Calculated properties

BEEF-vdW on rev-vdW-DF2 geometries predicts that an ordered monolayer of the sulfonic acid C4H10O3S (R-SO3H → RSO3* + H*, R = butyl, H* on a surface anion) on uncovered (10-10) surface of hexagonal wurtzite-type ZnO (2.98 molecules per nm², 1 per cell) (remark: this kind of calculation missed its lab check; such changes were mostly too negative) has a ΔΦ (vacuum level shift, no band bending) of 0.37 eV.

rev-vdW-DF2 gives an ordered monolayer of the amine C12H27N (R-NH2 → RNH2*, R = dodecyl) on bare Ag(111) (4.63 molecules per nm², 1 per cell) (remark: this kind of calculation missed its lab check; such changes were mostly too negative) a ΔΦ of -2.45 eV.

r2SCAN+rVV10 on rev-vdW-DF2 geometries predicts that an ordered monolayer of the aminosilane C15H35NOSi (O-H* + R-SiMe2(NMe2) → O-SiMe2R* + HNMe2, R = 11-hydroxyundecyl) on hydroxylated α-Al2O3(0001) (15.3 bridging OH/nm²) (3.41 molecules per nm², 2 per cell) (remark: this kind of calculation missed its lab check; such changes were mostly too negative) has a ΔΦ (vacuum level shift, no band bending) of 0.15 eV.

BEEF-vdW on rev-vdW-DF2 geometries gives an ordered monolayer of the carboxylic acid C13H26O2 (R-COOH → RCOO* + ½ H2, R = dodecyl) on clean nickel (111) surface (5.5 molecules per nm², 2 per cell) (remark: this kind of calculation missed its lab check; such changes were mostly too negative) a ΔΦ of -1.34 eV.

optB88-vdW on rev-vdW-DF2 geometries predicts that an ordered monolayer of the amine C10H6F17N (R-NH2 → RNH2*, R = 1H,1H,2H,2H-perfluorodecyl) on bare CoSi2(111), ending in a Si-Co-Si trilayer (2.34 molecules per nm², 2 per cell) (remark: this kind of calculation missed its lab check; such changes were mostly too negative; noisy by about 0.05 eV) has a ΔΦ of -1.49 eV.

BEEF-vdW on rev-vdW-DF2 geometries predicts that an ordered monolayer of the amine C12H27N (R-NH2 → RNH2*, R = dodecyl) on clean platinum (111) surface (5 molecules per nm², 1 per cell) (remark: this kind of calculation missed its lab check; such changes were mostly too negative) has a ΔΦ of -3.59 eV.

BEEF-vdW on rev-vdW-DF2 geometries gives an ordered monolayer of the amine C18H39N (R-NH2 → RNH2*, R = octadecyl) on clean gold (111) surface (4.58 molecules per nm², 1 per cell) (remark: this kind of calculation missed its lab check; such changes were mostly too negative; without the herringbone reconstruction) a ΔΦ of -2.54 eV.

BEEF-vdW on rev-vdW-DF2 geometries gives an ordered monolayer of the phosphonic acid C7H9O3P (R-PO(OH)2 → RPO3H* + ½ H2, R = benzyl) on clean cobalt (0001) surface (3.81 molecules per nm², 2 per cell) (remark: this kind of calculation missed its lab check; such changes were mostly too negative) a ΔΦ of -1.65 eV.